r²SCAN-D4//ωB97X-D3(BJ) gives the gas-phase dissociative electron attachment e⁻ + RhCp(CO)(thf) → RhCp(thf)⁻ (as loosely held pieces) + CO (thf: tetrahydrofuran) (remark: not checked against measurements; a ground state's spin is unsure) a reaction threshold energy from thermochemistry at 0 K of 2.32 eV.
CCSD(T)//ωB97X-D3(BJ) predicts that the gas-phase ion-pair formation e⁻ + SeCl(OSiMe3) → SeCl⁻ + OSiMe3⁺ (rearranged) + e⁻ (remark: not checked against measurements) has a reaction threshold energy from thermochemistry at 0 K of 6.51 eV.
B2GP-PLYP-D3(BJ)//ωB97X-D3(BJ) predicts that the THF-loss channel leading to ScCl3⁻ in gas-phase DEA to ScCl3·THF (thf: tetrahydrofuran) (remark: not checked against measurements) has a reaction threshold energy from thermochemistry at 0 K of 0.00 eV.
CCSD(T)//ωB97X-D3(BJ) predicts that the gas-phase dissociative ionization e⁻ + MoO2Cl(NMe2) → MoO2(NMe2) + Cl⁺ + 2 e⁻ (remark: not checked against measurements; some of this molecule's thresholds have a large triples correction) has a reaction threshold energy from thermochemistry at 0 K of 17.24 eV.
CCSD(T)//ωB97X-D3(BJ) gives the gas-phase dissociative ionization e⁻ + SbMe2(NHtBu) → SbMe2 + NHtBu⁺ (rearranged) + 2 e⁻ (remark: not checked against measurements) a reaction threshold energy from thermochemistry at 0 K of 7.63 eV.
PBE0-D3(BJ)//ωB97X-D3(BJ) gives the gas-phase ion-pair formation e⁻ + CoCp(SMe2) → Co(SMe2)⁺ + Cp⁻ + e⁻ (remark: not checked against measurements) a reaction threshold energy from thermochemistry at 0 K of 7.56 eV.
ωB97M-V//ωB97X-D3(BJ) predicts that the gas-phase ion-pair formation e⁻ + SePhCl → SeCl⁻ + Ph⁺ + e⁻ (remark: not checked against measurements) has a reaction threshold energy from thermochemistry at 0 K of 8.78 eV.
B2GP-PLYP-D3(BJ)//ωB97X-D3(BJ) predicts that the gas-phase dissociative ionization e⁻ + W(O)Et4 → W(O)Et3⁺ + C2H5 + 2 e⁻ (remark: not checked against measurements) has a reaction threshold energy from thermochemistry at 0 K of 7.97 eV.
CCSD(T)//ωB97X-D3(BJ) gives the gas-phase dissociative electron attachment e⁻ + SiMe2F(NHSiMe3) → SiMeF(NHSiMe3) + CH3⁻ (remark: not checked against measurements) a reaction threshold energy from thermochemistry at 0 K of 4.03 eV.
r²SCAN-D4//ωB97X-D3(BJ) predicts that the gas-phase ion-pair formation e⁻ + AsMe2(NiPr2) → AsMe(NiPr2)⁺ + CH3⁻ + e⁻ (remark: not checked against measurements) has a reaction threshold energy from thermochemistry at 0 K of 8.57 eV.
CCSD(T)//ωB97X-D3(BJ) gives the gas-phase ion-pair formation e⁻ + MgCl(NHtBu) → MgCl⁻ + NHtBu⁺ (rearranged) + e⁻ (remark: not checked against measurements) a reaction threshold energy from thermochemistry at 0 K of 6.84 eV.
r²SCAN-D4//ωB97X-D3(BJ) predicts that the gas-phase dissociative ionization e⁻ + Ti(C5Me5)H3 → Ti(C5Me5)H2⁺ + H + 2 e⁻ (remark: not checked against measurements) has a reaction threshold energy from thermochemistry at 0 K of 8.80 eV.